amorphous In-Ga oxide (In:Ga = 1:1), O atom (bonded to 1 In and 2 Ga; to 2 In and 2 Ga without the defect; 2.22 Å from the defect) at interstitial H (charge -1; as a hydroxyl; nearest metals Ga at 2.4 Å, In at 2.6 Å, In at 2.7 Å, Ga at 2.8 Å and Ga at 2.9 Å); r2SCAN (remark: not checked against measurements; a learned potential made the glass; the structure isn't a minimum in HSE06; metals trap two of the electrons, and in HSE06 such forms are almost never as stable as charge +1; includes a lasting rearrangement of the glass; without the cell's charged background, about 0.2 eV higher per unit of positive charge; with the core hole its sign may differ); initial-state O 1s binding-energy shift (relative to its element's mean in the defect-free film): -0.41 eV; initial-state O 1s binding-energy shift (relative to the same atom without the defect): -0.32 eV
an isolated pair of neutral P and Rb atoms, lowest electronic state found, relative to the separate atoms; scalar-relativistic ωB97M-V (remark: not checked against measurements); interaction energy (1.8 Å apart): 4.520 eV; interaction energy (2 Å apart): 1.955 eV; interaction energy (2.2 Å apart): 0.725 eV; interaction energy (2.4 Å apart): -0.226 eV; interaction energy (2.6 Å apart): -0.860 eV
gas-phase reaction Al(CH3)2F → Al(CH2)F + CH4; ωB97M-V//PBE0-D3(BJ) (remark: not checked against measurements; the program warned about an electronic state); reaction enthalpy at 298 K: 301.4 kJ/mol
polar o-HfO<sub>2</sub> (110) (bulk Pmn2_1, free-standing slab, 5 cation layers), indexing cell: 3.4 × 5.1 × 3.8 Å, adsorbates: none; r²SCAN+rVV10 (remark: not checked against measurements); surface stress along the cell's 7.23 Å edge (positive if tensile): 5.13 N/m; surface stress perpendicular to the cell's 7.23 Å edge (positive if tensile): 4.41 N/m; magnitude of the shear surface stress along the cell's 7.23 Å edge: 0.69 N/m
gas-phase ion-pair formation e⁻ + TaCl3(NEtMe) → TaCl2(NEtMe)⁺ + Cl⁻ + e⁻; r²SCAN-D4//ωB97X-D3(BJ) (remark: not checked against measurements); thermochemical threshold energy at 0 K: 7.47 eV
Ru [P63/mmc], jump of one solute Ge atom into a neighboring Ru vacancy, 2.7 Å jump with fractional vector 1, 1, 0; PBEsol (remark: not checked against measurements); energy barrier: 0.57 eV
NiSi(010) (clean surface, Pnma indexing, b = shortest axis), surface Si atom (bonded to 4 Ni and Si, and to C of the adsorbate; 0.2 Å above the adsorbate-free surface's top heavy atom) beside reacted AlMe2(OiPr) (split into C4H10AlO (on Ni and Si) and CH3 (on Si)), adsorbate coverage of 0.44 per nm²; PBEsol ΔSCF on r²SCAN+rVV10 geometries (remark: its lab check passed, but had no case like this; the thin slab distorts; the surface is metastable, as it has a lower form; other products may be lower); core-level Si 2p3/2 binding energy (from the Fermi level, calibrated to one measured line): 99.53 eV; core-level Si 2p3/2 binding-energy shift (relative to the substrate's own line): -0.24 eV
wurtzite Al0.75Sc0.25N with Hf on 12.5% of the cation sites and compensating vacancies on 4.17% of the cation sites, stress-free, one quasi-random Al28Sc12Hf6N48 cell; r²SCAN+rVV10; mean Born effective charge of Al (perpendicular to c): 2.68 e; mean Born effective charge of Al (along c): 2.83 e; mean Born effective charge of Hf (perpendicular to c): 3.69 e; mean Born effective charge of Hf (along c): 4.45 e; mean Born effective charge of Sc (perpendicular to c): 3.05 e; mean Born effective charge of Sc (along c): 3.40 e
interstitial N in a stack of monoclinic HfO2(010) between W(110) electrodes with 5.6 more O per nm², 1.7 Å from the electrode's outer plane at interface 1, 9.4×10¹³ per cm²; r2SCAN (remark: one site in one model; the defect moves or rebonds away from this site; not checked against measurements); formation energy at the electrode's Fermi level (against N2 molecules): -1.36 eV
W(110) (clean surface), tetrakis(dimethylamido)hafnium adsorbed on a full inhibitor layer of acetylacetone (enol) (bound by Hacac → C5H7O2* + ½ H2; 2.7 per nm²), at a gas pressure of 10 Pa, in a 1.48 nm² simulation cell; transition-state theory on optB88-vdW//r²SCAN+rVV10 (remark: not checked against measurements; with estimated vibrations); log10 of the equilibrium fractional coverage by the intact molecule, ignoring reactions (250 °C): -7.1
gas-phase ligand exchange Ru(CH3)Cp(CO)2 + AlH3 → RuHCp(CO)2 + AlH2(CH3); r²SCAN-D4//ωB97X-D3(BJ) (remark: not checked against measurements); reaction enthalpy at 298 K: -73.9 kJ/mol
non-crystalline Si<sub>3</sub>N<sub>4</sub> with 4.3 surface NH<sub>2</sub> and 4.3 surface NH per square nanometer, MoO2Cl2 adsorbed on a full inhibitor layer of benzotriazole (bound by benzotriazole + NH2* → C6H4N3* + NH3; 3.4 per nm²), at a gas pressure of 10 Pa, in a 1.16 nm² simulation cell; transition-state theory on r²SCAN+rVV10 (remark: not checked against measurements; one patch of a glass that a learned potential made; the slab has a lower form; with estimated vibrations); log10 of the equilibrium fractional coverage by the intact molecule, ignoring reactions (400 °C): -7.5
the reaction cyclo[CH(O)CH2CH2CHCHCH]* + O* → cyclo[CH(O)CH2CHCHCHCH]* + OH* on Mo(110); rev-vdW-DF2 (remark: not checked against measurements); reaction energy (each species adsorbed separately): 0.55 eV
clean amorphous InGaZnO<sub>4</sub> surface, O atom (in C2H3O2; bonded to C, and to Zn of the surface) of reacted acetic acid (split into C2H3O2 (on In and Zn) and H (on O)), adsorbate coverage of 0.86 per nm²; PBEsol ΔSCF on r²SCAN+rVV10 geometries (remark: not checked against measurements; one small patch, and a learned potential made the glass; other products may be lower); core-level O 1s binding-energy shift (relative to O bonded to C in gaseous AcOH): -0.27 eV
thermal atomic layer deposition of Ir on Ir(211) from IrF<sub>6</sub> and SiH<sub>4</sub>, with IrF<sub>6</sub> dosed first, doses: 10 Pa for 2 s then 100 Pa for 10 s, with 5 s purges; a mean-field microkinetic model on optB88-vdW//rev-vdW-DF2 (worse than guessing on published processes) (remark: this model missed its lab check; every site acts as a step edge in the model; some by-products' volatility is assumed; etching; that may be false, as this functional puts deposition too far uphill); net Ir growth per cycle (300 °C): -9300 atoms/nm²; net Ir growth per cycle (400 °C): -40000 atoms/nm²
gas-phase reaction [InMe2(OMe)]2 → 2 InMe2(OMe); a collision-limit estimate on CCSD(T)//PBE0-D3(BJ) (remark: not checked against measurements); log10 of an upper bound on the high-pressure rate constant in s⁻¹ (200 °C): -3.5; log10 of an upper bound on the high-pressure rate constant in s⁻¹ (300 °C): 0.5; log10 of an upper bound on the high-pressure rate constant in s⁻¹ (400 °C): 3.4
uncoated Cu<sub>2</sub>O(111) substrate, ordered monolayer of the phosphonic acid C4H11O3P (R-PO(OH)2 → RPO3H* + H*, R = butyl, H* on a surface anion), 3.23 × 10¹⁴ molecules/cm², 1 per cell; r²SCAN+rVV10 on rev-vdW-DF2 geometries (remark: this kind of calculation missed its lab check; such changes were mostly too negative; a non-stoichiometric surface may be more stable; includes a rearrangement of the surface); change in work function on coating (the step in the vacuum level, with no band bending): -0.89 eV
aqueous conversion of [Cu(C2O4)(H2O)4] (octahedral, doublet, ligand bound by 2 carboxyl O) to [Cu(C2O4)(H2O)3] (square pyramidal, doublet, ligand bound by 2 carboxyl O), balanced by liquid water; ligand, in any protonation state: oxalate; ωB97M-V/SMD//B3LYP-D4 with no outer waters (remark: not checked against measurements); standard Gibbs energy change at 25 °C: -3.3 kJ/mol
wurtzite AlN with Ca on 16.7% of the cation sites and Si on 16.7% of the cation sites, stress-free, one quasi-random Al32Ca8Si8N48 cell, single domain; LDA (remark: not checked against measurements); piezoelectric constant e31: -0.63 C/m²; piezoelectric constant e15: -0.41 C/m²; piezoelectric constant e31,f of a clamped film: -1.11 C/m²
Ni3P [I-4], r2SCAN structure; LAK + Boltzmann transport with a constant mean free path (remark: the same calculation in r2SCAN missed its lab check; so anisotropic that a polycrystal's value can lie far from the mean); apparent carrier density from the size of the mean Hall coefficient at 295 K: 5.75 ×10²² cm⁻³; Hall mobility at 295 K per nm of mean free path: 0.663 cm²/(V s)
SOCl<sub>2</sub> adsorbed at the bare (-111) face of monoclinic ZrO<sub>2</sub>, coverage 0.75 per nm², reacted: split into SOCl (on O and Zr) and Cl (on Zr), 1 S-Cl bond opened; rev-vdW-DF2//r²SCAN+rVV10 (remark: not checked against measurements; other products may be lower); reactive adsorption energy from the gas (negative if exothermic): -2.72 eV
Cl⁻ formation from gaseous ZrClBr<sub>2</sub> by electron-induced ion-pair dissociation, leaving ZrBr<sub>2</sub>⁺; ωB97M-V//ωB97X-D3(BJ) (remark: not checked against measurements); thermochemical threshold energy at 0 K: 8.80 eV
gaseous SnH2Et2, name: diethyldihydridotin; ωB97M-V//ωB97X-D3(BJ) (remark: not checked against measurements); vertical ionization energy: 9.42 eV; adiabatic ionization energy: 8.51 eV
Ia-3 phase of In<sub>2</sub>O<sub>3</sub> in which titanium substitutes for 6.25% of the indium atoms (1.9×10²¹ dopants per cm³), charge-neutral periodic doping, site bonded to 6 oxygen atoms, cell fixed to the undoped r2SCAN lattice, dopant site symmetry 2, no spin-orbit interaction; LAK on r²SCAN geometries (remark: not checked against measurements; another form is close in energy, and other methods may prefer it); Fermi level above the conduction band edge: 1.427 eV